When the (001) surface of Au6CuIn2 (P42/mnm) (6.0 Å film) is calculated with r²SCAN, the workfunction is 4.6 eV.
We ran PBEsol on a (110)-oriented Sn₂SSe₂Te surface (Imm2) (16.3 Å slab) and found that its workfunction is 4.9 eV.
When Br substituting for Se in CuGa2AsSe2 (I-4m2) (1 in 10) is calculated with r²SCAN, the a is 4.007 angstrom, the c lattice constant is 16.90 angstrom, the average distance from the dopant site to its 4 nearest neighbors is 2.690 angstrom and the atomic volume change ΔΩ/Ω0 is 2.108 %.
We ran HSE06 on Sc3AsTe (P21/m) (remark: doubtful: it includes the strain energy of another functional's geometry) and found that its enthalpy of formation is -1.2 eV per atom.
When Y₃Cu₄Zn₂ (C2/m) is calculated with SevenNet-l3i5 (machine-learned potential), the bulk modulus B0 is 75 GPa.
When antifluorite dimagnesium silicide is calculated with PBE0-1/3, the computed largest Eg near the Fermi energy is 1.578 eV and the computed gap between the highest occupied and lowest unoccupied levels is 1.578 eV. As measured, Mg2Si (Fm-3m) has a band gap of 0.77 eV (antifluorite, 0 K).
We ran HSE06 on Ir₄CuAl₅ (P4/mmm) and found that its computed E_gap is 0.0 eV.
When Ni₃AgCo₂Sn₂ (Pm) is calculated with r²SCAN, the magnetic moment is 0.4 μB/atom.
We ran rVV10 on a nanosheet of Zr₃S₂Se₃Te (Cm) (1-layer-thick film) and found that its IP is 5.3 eV.
We ran r2SCAN+rVV10 on a (100)-oriented SrCo₂GeP surface (I4mm) (5.7 Å slab) and found that its workfunction is 3.7 eV.
When a (100)-oriented FrLiMgTe₂ surface (I4̄m2) (13.9 Å slab) is calculated with HSE06, the computed Eg (direct) is 2.612 eV.
We ran r²SCAN on the (101) surface of RuNi2Al3 (P4/mmm) (5.6 Å film) and found that its density of states N(E) averaged over approximately EF ± 0.2 eV is 0.627 states/eV per atom.